Simulation summary

Task: estimate the PBEsol on HSE06 geometries result for the Al$_{\mathrm{Ga}}$-N$_{\mathrm{i}}$ associate in hexagonal GaN (charge +2, spin 1/2, about C1 symmetry, nucleus: Ga with 4 N at 1.88 to 2.12 Å, 2.62 Å from the atom with the most spin).
Answer: e²qQ/h for ⁶⁹Ga 76.3 MHz and local spin population from Voronoi analysis 0.026 electrons

Q: What does PBEsol on HSE06 geometries give for the Mn$_{\mathrm{Ga}}$ defect in beta-Ga$_{2}$O$_{3}$ in C2/m, No. 12 (charge 0, spin 2, on the Ga site with 6 O at a mean 2.00 Å, about C1 symmetry, nucleus: Ga with 6 O at 1.94 to 2.07 Å, 3.06 Å from the atom with the most spin, mean of 2 alike)?
A: The e²qQ/h for ⁶⁹Ga is 10.4 MHz and the local spin population from Voronoi analysis is 0.004 electrons.

Task: estimate the r2SCAN on HSE06 geometries result for the Hf$_{\mathrm{In}}$-O$_{\mathrm{i}}$ associate in InGaZnO$_{4}$ in P2/m, No. 10 (Ga and Zn ordered in rows, charge +2, spin 1/2, on the In site with 6 O at a mean 2.19 Å, about Cs symmetry, nucleus: Ga with 5 O at 1.86 to 2.22 Å, 2.22 Å from the atom with the most spin).
Answer: e²qQ/h for ⁶⁹Ga 22.2 MHz and local spin population from Voronoi analysis -0.001 electrons